Computed values

When O_i near the Al₂SiO₅/GaN(0001) interface (4.6 Å deep in amorphous Al₂SiO₅, from the N-face GaN(0001̄) interface (no. 2), bonded to 2 Al and 1 O (charge 0) or to 2 Al (charge -2)) is calculated with DFT-HSE06 (remark: one site in one model; the defect moves or rebonds away from this site; its depth differs with its charge), the spin-only total magnetic moment of the supercell, charge state -2 is 0.00 Bohr magnetons, the closest-neighbor bond length of the O atom, to Al, charge state -2 is 1.733 Å and the IAO partial charge on O (charge state -2) is -0.93 e.
When an S vacancy with added NH near the interface of amorphous HfO₂ on single-layer MoS₂ (1.5 Å from interface 1, on the MoS₂ monolayer side) is calculated with HSE06+D3(BJ) (remark: one site in one model; the passivant doesn't stay bonded at the defect), the spin-only total magnetic moment of the supercell, charge state +2 is 0.00 Bohr magnetons.
We ran DFT-HSE06 on WS₂ (2H, freestanding monolayer, 4% biaxial tension) with Mo in place of one W atom (remark: such sites, shapes and spins missed their lab check) and found that its M_tot (spin only, q = 0) is 0.0 Bohr magnetons, its shortest Mo–S bond length, charge state 0 is 2.43 Å and its Bader charge on Mo (q = 0) is 1.31 e.
We ran DFT-HSE06 on an As vacancy near the pseudomorphic Al₀.₂₅Ga₀.₇₅As/GaAs(001) interface (2.1 Å deep in Al₀.₂₅Ga₀.₇₅As from interface 1, site coordinated by 1 Al and 3 Ga) (remark: one site in one model) and found that its spin-only total magnetic moment of the supercell, charge state -3 is 0.00 Bohr magnetons and its smallest Al-Ga spacing across the vacancy for defect charge -3 is 2.59 Å.
When a Si dangling bond with C, C, N back bonds plus an extra Br, near the interface of nitrided SiO₂ and 4H-SiC(112̄0) (site 0.7 Å into 4H-SiC from slab interface 2) is calculated with DFT-HSE06 (remark: one site in one model), the spin-only total magnetic moment of the supercell, charge state 0 is 0.00 Bohr magnetons, the closest-neighbor bond length of the Br atom, to Si, charge state 0 is 2.162 Å and the IAO partial charge on Br (charge state 0) is -0.15 e.
When a Si vacancy near the interface of HfO2/SiO2 on Si0.75Ge0.25(001) strained to Si (7.3 Å into the Si0.75Ge0.25 from interface 4, the lower (001) face of Si0.75Ge0.25 against SiO2, at a site bonded to 1 Ge + 3 Si) is calculated with DFT-HSE06 (remark: one site in one model), the spin-only total magnetic moment of the supercell, charge state 0 is 2 Bohr magnetons, the smallest Si-Ge spacing across the vacancy for defect charge 0 is 2.92 Å and the largest Hirshfeld-projected spin on any one atom, an Ge atom, charge state 0 is 0.43 Bohr magnetons.
When an O vacancy near the interface of GeO2 on Ge(001) (0.9 Å into the amorphous GeO2 from interface 2, at a site bonded to 2 Ge) is calculated with DFT-HSE06 (remark: one site in one model), the spin-only total magnetic moment of the supercell, charge state 0 is 0.00 Bohr magnetons and the shortest distance between Ge atoms on opposite sides of the vacancy, charge state 0 is 2.55 Å.
When V_O–2F complex near the interface of a-ZrO₂ on a-Al₂O₃ (within non-crystalline Al₂O₃, 0.1 Å from interface no. 1) is calculated with DFT-HSE06 (remark: one site in one model), the spin-only total magnetic moment of the supercell, charge state +1 is 1 Bohr magnetons and the largest Hirshfeld-projected spin on any one atom, an O atom, charge state +1 is 0.72 Bohr magnetons.
We ran rev-vdW-DF2 on r²SCAN+rVV10 geometries on one Br atom on a suspended h-BN monolayer with a V_B whose 3 rim atoms are O-substituted (activated complex for permeation) (remark: bonds of the sheet break open) and found that its magnetic moment from the integrated net spin density is 1 Bohr magnetons.
When an As dangling bond (backed by one As, one Ga and one In) with added SH near the interface of Al2O3 on As-terminated In0.5Ga0.5As(001) (0.9 Å into the In0.5Ga0.5As from interface 1, the upper As-terminated (001) face of In0.5Ga0.5As against Al2O3) is calculated with DFT-HSE06 (remark: one site in one model; the passivant doesn't stay bonded at the defect; the defect moves or rebonds away from this site), the spin-only total magnetic moment of the supercell, charge state -1 is 1 Bohr magnetons and the largest Hirshfeld-projected spin on any one atom, an As atom, charge state -1 is 0.54 Bohr magnetons.
When O-deficient site (V_O) with added N close to the a-La₂O₃/a-SiO₂ interface (within non-crystalline La₂O₃, 1.8 Å from interface no. 1) is calculated with DFT-HSE06 (remark: one site in one model), the spin-only total magnetic moment of the supercell, charge state 0 is 1 Bohr magnetons, the closest-neighbor bond length of the N atom, to La, charge state 0 is 2.406 Å, the IAO partial charge on N (charge state 0) is -0.65 e and the largest Hirshfeld-projected spin on any one atom, an N atom, charge state 0 is 0.74 Bohr magnetons.
When a tungsten vacancy near the interface of amorphous HfO₂ on monolayer WSe₂ (in monolayer WSe₂, 3.2 Å from interface 2, coordinated by 6 Se) is calculated with HSE06+D3(BJ) (remark: one site in one model; the carrier is trapped on other atoms nearby), the spin-only total magnetic moment of the supercell, charge state -1 is 1 Bohr magnetons, the shortest distance between Se atoms on opposite sides of the vacancy, charge state -1 is 3.18 Å and the largest Hirshfeld-projected spin on any one atom, an W atom, charge state -1 is 0.35 Bohr magnetons.
When an O vacancy with added 2 F near the interface of amorphous HfO2 on amorphous SiO2 (0.8 Å into the amorphous SiO2 from interface 1) is calculated with DFT-HSE06 (remark: one site in one model), the spin-only total magnetic moment of the supercell, charge state 0 is 0.00 Bohr magnetons.
We ran DFT-HSE06 on near-interface H interstitial in Al₂O₃/Ge(001) (3.9 Å deep in the Ge from interface 1, upper Ge(001) surface facing Al₂O₃, bonds to 2 Ge at charge +1 vs. 1 Ge at charge -1) (remark: one site in one model) and found that its spin-only total magnetic moment of the supercell, charge state 0 is 1 Bohr magnetons, its closest-neighbor bond length of the H atom, to Ge, charge state 0 is 1.669 Å, its IAO partial charge on H (charge state 0) is -0.07 e and its largest Hirshfeld-projected spin on any one atom, an Ge atom, charge state 0 is 0.23 Bohr magnetons.
We ran DFT-HSE06 on interstitially incorporated C close to where the Al₂O₃ film meets the 4H-SiC(0001) substrate (3.1 Å past interface 1 into amorphous Al₂O₃ on the 4H-SiC(0001) Si face, bonds to 1 Al and 2 O when charged +2, to 4 Al when charged -4) (remark: one site in one model; the defect moves or rebonds away from this site; its depth differs with its charge) and found that its spin-only total magnetic moment of the supercell, charge state -3 is 1 Bohr magnetons, its closest-neighbor bond length of the C atom, to Al, charge state -3 is 1.891 Å, its IAO partial charge on C (charge state -3) is -0.98 e and its largest Hirshfeld-projected spin on any one atom, an C atom, charge state -3 is 0.63 Bohr magnetons.
When one nitrogen atom on free-standing monolayer hexagonal BN with a 21.8° tilt boundary made of pentagons and heptagons, with B–B bonds (landed from the upper face, relaxed defect lacking up-down symmetry) is calculated with HSE06-D3(BJ) on r²SCAN+rVV10 geometries, the magnetic moment from the integrated net spin density is 1 Bohr magnetons.
When Zn_Al point defect close to the interface of amorphous Al₂O₃ on amorphous InGaZnO₄ (4.9 Å deep in the a-Al₂O₃ layer measured from interface 2, bonded to 5 O) is calculated with DFT-HSE06 (remark: one site in one model), the spin-only total magnetic moment of the supercell, charge state -1 is 0.00 Bohr magnetons, the closest-neighbor bond length of the Zn atom, to O, charge state -1 is 1.874 Å and the IAO partial charge on Zn (charge state -1) is 1.57 e.
We ran RPBE-D3(0) on r²SCAN+rVV10 geometries on one H2O molecule on free-standing graphene with a four-atom hole (one C and its three neighbours) (in its physisorption well) and found that its magnetic moment from the integrated net spin density is 0.00 Bohr magnetons.
We ran RPBE-D3(0) on r²SCAN+rVV10 geometries on one NO molecule on suspended single-layer hexagonal BN with a 10-atom vacancy of two fused hexagonal rings, each of the 8 rim atoms bearing one H (relaxed defect has out-of-plane asymmetry, one face labeled upper, at the transition state for passing through it) and found that its magnetic moment from the integrated net spin density is 1 Bohr magnetons.
When O interstitial in the interfacial region of Al₂O₃ on Ga-terminated (001) GaAs (8.1 Å into the GaAs from interface 2, the lower cation-terminated (001) face of GaAs against Al2O3, bonded to 1 As + 1 Ga at charge 0, bonded to 4 Ga at charge -2) is calculated with DFT-HSE06 (remark: one site in one model), the spin-only total magnetic moment of the supercell, charge state -2 is 0.00 Bohr magnetons, the closest-neighbor bond length of the O atom, to Ga, charge state -2 is 2.036 Å and the IAO partial charge on O (charge state -2) is -0.80 e.
We ran DFT-HSE06 on oxygen vacancy near the interface of (0001)-oriented GaN with HfO₂ (HfO₂/GaN interface #1 (Ga-polar, (0001)), 0.8 Å on the amorphous HfO₂ side, bonded to 1Ga+2Hf) (remark: one site in one model) and found that its spin-only total magnetic moment of the supercell, charge state +2 is 0.00 Bohr magnetons and its smallest Ga-Hf spacing across the vacancy for defect charge +2 is 4.11 Å.
We ran DFT-HSE06 on an O vacancy–H complex in the interface region of Al₂O₃ on the In-terminated (001) surface of InP (0.1 Å into the amorphous Al2O3 from interface 1, the upper cation-terminated (001) face of InP against Al2O3) (remark: one site in one model) and found that its spin-only total magnetic moment of the supercell, charge state -1 is 0.00 Bohr magnetons, its closest-neighbor bond length of the H atom, to Al, charge state -1 is 1.702 Å and its IAO partial charge on H (charge state -1) is -0.20 e.
We ran DFT-HSE06 on a Si vacancy with added H near the interface of SiO2 on Si0.75Ge0.25(001) strained to Si (0.9 Å from interface 1 on the Si₀.₇₅Ge₀.₂₅ side) (remark: one site in one model; the passivant doesn't stay bonded at the defect; the defect moves or rebonds away from this site) and found that its spin-only total magnetic moment of the supercell, charge state 0 is 1 Bohr magnetons, its closest-neighbor bond length of the H atom, to Si, charge state 0 is 1.486 Å, its IAO partial charge on H (charge state 0) is -0.09 e and its largest Hirshfeld-projected spin on any one atom, an Si atom, charge state 0 is 0.50 Bohr magnetons.
When an N dangling bond backed by two Si in which Se replaces the N, close to the interface of Si₃N₄ and the polar faces of Al₀.₂₅Ga₀.₇₅N (amorphous Si₃N₄ on Al₀.₂₅Ga₀.₇₅N(0001) (metal polarity), interface 1, 3.3 Å into the Si₃N₄) is calculated with DFT-HSE06 (remark: one site in one model), the spin-only total magnetic moment of the supercell, charge state -1 is 1 Bohr magnetons, the closest-neighbor bond length of the Se atom, to Si, charge state -1 is 2.309 Å, the IAO partial charge on Se (charge state -1) is -0.49 e and the largest Hirshfeld-projected spin on any one atom, an Se atom, charge state -1 is 0.32 Bohr magnetons.
When near-interface V_Ga, fully strained (pseudomorphic) Al₀.₂₅Ga₀.₇₅N on GaN(0001) (Al₀.₂₅Ga₀.₇₅N side, 4.2 Å from interface 1, adjacent GaN (0001) with Ga polarity, 4 N bonded site) is calculated with DFT-HSE06 (remark: one site in one model), the spin-only total magnetic moment of the supercell, charge state -1 is 2 Bohr magnetons, the shortest distance between N atoms on opposite sides of the vacancy, charge state -1 is 3.47 Å and the largest Hirshfeld-projected spin on any one atom, an N atom, charge state -1 is 0.73 Bohr magnetons.
We ran DFT-HSE06 on a Si vacancy with added H near the interface of pseudomorphic Si0.5Ge0.5 on Si(001) (located in Si, interface 1 at a distance of 3.4 Å) (remark: one site in one model) and found that its spin-only total magnetic moment of the supercell, charge state 0 is 1 Bohr magnetons, its closest-neighbor bond length of the H atom, to Si, charge state 0 is 1.488 Å, its IAO partial charge on H (charge state 0) is -0.09 e and its largest Hirshfeld-projected spin on any one atom, an Si atom, charge state 0 is 0.45 Bohr magnetons.